Q: What does r2SCAN give for CoNi3Ge2 in P4mm?
A: The enthalpy of formation is -0.16 eV per atom.

Q: What does N12 give for LaNi7O12 in Im-3 (remark: doubtful)?
A: The enthalpy of formation is -1.04 eV per atom.

Task: estimate the PET-OMat-S (machine-learned potential) result for Cd4S2SeTe in R3m.
Answer: enthalpy of formation -0.42 eV per atom

Task: estimate the TM result for Ba3ScO in Pm-3m.
Answer: enthalpy of formation -0.80 eV per atom

Q: What does optPBE-vdW give for Sr3Ag2Zn2As4 in P-3m1?
A: The enthalpy of formation is -0.75 eV per atom.

Q: What does WC give for ScNbO4 in I41/amd (remark: doubtful: it includes the strain energy of another functional's geometry)?
A: The enthalpy of formation is -3.01 eV per atom.

Q: What does MS-B86bl give for CdSb2 in Pa-3?
A: The enthalpy of formation is 0.16 eV per atom.

Q: What does PBEsol give for In5Ga3As8 in Pm?
A: The enthalpy of formation is -0.21 eV per atom.

Task: estimate the rMS-RPBEl result for Sr4Al6O12Te in I-43m (remark: doubtful: it includes the strain energy of another functional's geometry).
Answer: enthalpy of formation -2.88 eV per atom

Q: What does HSE06 give for MgIn2SnAs4 in P1?
A: The enthalpy of formation is -0.38 eV per atom.

Q: What does LDA give for Co2AlSi2 in P-3m1?
A: The enthalpy of formation is -0.67 eV per atom.

Task: estimate the HSE06 result for Rh4Ga3Ge in R3 (remark: doubtful: it includes the strain energy of another functional's geometry).
Answer: enthalpy of formation -0.81 eV per atom